First-principles data

1. cubic In<sub>2</sub>O<sub>3</sub>, Si<sub>In</sub>–Zn<sub>In</sub> pair, 0 charge state, on the indium site with 6 oxygen neighbors between 2.13 and 2.23 Å: r2SCAN Bader charge of one O atom 3.6 Å from the defect center (lower value of the 2 types at that distance) -1.50 e, partial charge q from Bader analysis of one O atom 3.6 Å away from the defect center, the higher in signed value of 2 types there -1.28 e, O Bader charge (one atom, 3.7 Å from the defect center) -1.28 e, In Bader charge (one atom, 3.8 Å from the defect center) 1.93 e, O Bader charge (one atom, 4.0 Å from the defect center) -1.29 e, In Bader charge (one atom, 4.4 Å from the defect center) 1.93 e
2. hydroxylated monoclinic ZrO2(001), with 7.5 bridging OH per nm², surface O atom (bonded to H and 2 Zr; donating an H bond to O; 0.2 Å below the adsorbate-free surface's top heavy atom) beside the adsorbed product of the step O-HfCl3* + H2O → O-HfCl2(OH)* + HCl (earlier: HfCl4 binds at O-H and loses Cl as HCl), coverage 0.93 per nm²: r2SCAN on r2SCAN+rVV10 geometries (remark: the product may have lower forms) ground-state q<sub>Bader</sub>(O) -1.32 e, Bader charge on O in the core-hole state, including the charge of the hole -0.81 e
3. Al<sub>2</sub>O<sub>3</sub> (amorphous, bare surface), surface O atom (bonded to 3 Al; 2.8 Å below the adsorbate-free surface's top heavy atom) beside intact adsorbed pyridine, at a coverage of 0.90/nm²: r2SCAN on r2SCAN+rVV10 geometries (remark: one small patch, and a learned potential made the glass; a bond of the surface opens) ground-state q<sub>Bader</sub>(O) -1.66 e, Bader charge on O in the core-hole state, including the charge of the hole -0.94 e
4. Ti<sub>2</sub>CN (space group #141), point defect O<sub>i</sub>, most stable site, O takes a site of N and pushes that atom out, O next to 6 Ti and 1 C, one N atom moved from its own site to a site of C, host C displaced off the lattice sites: r2SCAN net Bader charge of oxygen -1.36 e, O Bader volume 10.4 Å3
5. monoclinic HfO<sub>2</sub>(001) after amination, with bridge-bonded NH<sub>2</sub> at 3.8 nm⁻² and bridge-bonded OH at 3.8 nm⁻², O atom (bonded to H and C; donating an H bond to N, donating an H bond to O) of intact adsorbed acetylacetone (enol), at a coverage of 0.95/nm²: r2SCAN on r2SCAN+rVV10 geometries (remark: the surface is metastable, as it has a lower form; at best metastable, as a reacted form is lower) ground-state q<sub>Bader</sub>(O) -1.24 e, Bader charge on O in the core-hole state, including the charge of the hole -0.76 e, core-hole-induced increase in the adsorbate's Bader electron count (overestimates CT) 0.12
6. clean MgO(100) slab, O atom (bonded to C, and to Mg of the surface; one of 2 alike) of intact adsorbed Mo(CO)6, at a coverage of 0.71/nm²: r2SCAN on r2SCAN+rVV10 geometries (remark: a bond of the surface opens) ground-state q<sub>Bader</sub>(O) -1.23 e, Bader charge on O in the core-hole state, including the charge of the hole -0.75 e, core-hole-induced increase in the adsorbate's Bader electron count (overestimates CT) 0.14
7. Si<sub>0.5</sub>Ge<sub>0.5</sub>(100)-p(2×2) (clean, asymmetric-dimer model), O atom (in O3Ru; bonded to Ru, and to Si and Ge of the surface; one of 2 alike) of reacted RuO4 (split into ORu (on Ge and Si), 2 × O (on Ge and Si) and O (on Si)), at a coverage of 0.82/nm²: r2SCAN on r2SCAN+rVV10 geometries (remark: one random arrangement of the alloy; other products may be lower) ground-state q<sub>Bader</sub>(O) -1.42 e, Bader charge on O in the core-hole state, including the charge of the hole -0.90 e, core-hole-induced increase in the adsorbate's Bader electron count (overestimates CT) 0.57, highest minus lowest initial-state O 1s core-level shift (CLS) among like atoms 0.28 eV
8. clean TiN(100) slab, O atom (in CO; bonded to C) of the adsorbed product of the step W(CO)6 → W(CO)5* + CO*, at a coverage of 0.86/nm²: r2SCAN on r2SCAN+rVV10 geometries (remark: the program warned about the relaxation's electronic state; the product may have lower forms) ground-state q<sub>Bader</sub>(O) -1.11 e, Bader charge on O in the core-hole state, including the charge of the hole -0.73 e, core-hole-induced increase in the adsorbate's Bader electron count (overestimates CT) 1.05
9. β-Ga2O3 (space group C2/m), S on O's site next to interstitial Ga, charge +3, on the Ga site with 4 O at 1.84 to 1.87 Å and the O site with 3 Ga at 1.84 to 1.94 Å, atom: O with 4 Ga at 1.90 to 2.15 Å, 1.9 Å from the defect: r2SCAN O Bader charge q (ground state) -1.30 e, Δq<sub>Bader</sub>(O) relative to the pristine bulk 0.00 e
10. low quartz (SiO<sub>2</sub>), Zr<sub>Si</sub>–K<sub>i</sub> pair, in the q = +1 charge state: r2SCAN O Bader charge (one atom, 3.1 Å from the defect center) -1.62 e, O Bader charge (one atom, 3.3 Å from the defect center) -1.62 e, Si Bader charge (one atom, 3.5 Å from the defect center) 3.23 e, O Bader charge (one atom, 3.6 Å from the defect center) -1.43 e, Si Bader charge (one atom, 3.6 Å from the defect center) 3.23 e, O Bader charge (one atom, 3.7 Å from the defect center) -1.62 e
11. bare Cu(111), O atom (bonded to C and Si; one of 2 alike) of intact adsorbed SiPh(OMe)3, coverage 0.67 per nm²: r2SCAN on r2SCAN+rVV10 geometries ground-state q<sub>Bader</sub>(O) -1.39 e, highest minus lowest initial-state O 1s core-level shift (CLS) among like atoms 0.31 eV
12. amorphous InGaZnO<sub>4</sub> with 6.9 OH groups/nm², O atom (in C3H10NOSn; bonded to H and Sn, and to Ga of the surface) of the adsorbed product of the step O-SnMe(NMe2)2* + H2O → O-SnMe(NMe2)(OH)* + HNMe2 (earlier: SnMe(NMe2)3 binds at O-H and loses NMe2 as HNMe2), at a coverage of 0.86/nm²: r2SCAN on r2SCAN+rVV10 geometries (remark: one small patch, and a learned potential made the glass; the surface is metastable, as it has a lower form; the product may have lower forms) ground-state q<sub>Bader</sub>(O) -1.28 e, Bader charge on O in the core-hole state, including the charge of the hole -1.01 e, core-hole-induced increase in the adsorbate's Bader electron count (overestimates CT) 0.24
13. hydroxylated anatase TiO<sub>2</sub>(001) surface (4.7 terminal OH/nm²), O atom (bonded to H and O; donating an H bond to O) of intact adsorbed H2O2, at a coverage of 0.78/nm²: r2SCAN on r2SCAN+rVV10 geometries (remark: the real surface's full reconstruction is left out) ground-state q<sub>Bader</sub>(O) -0.60 e
14. HfZrO4 (space group Pc), La on Zr's site next to interstitial H, polar orthorhombic phase, Hf and Zr in alternate (001) planes, charge 0: r2SCAN O Bader charge (one atom, 2.9 Å from the defect center) -1.35 e, Zr Bader charge (one atom, 3.0 Å from the defect center) 2.66 e, O Bader charge (one atom, 3.1 Å from the defect center) -1.33 e, O Bader charge (one atom, 3.2 Å from the defect center) -1.35 e, average Bader charge of 2 O atoms 3.5 Å from the defect center -1.33 e, O Bader charge (one atom, 3.6 Å from the defect center) -1.33 e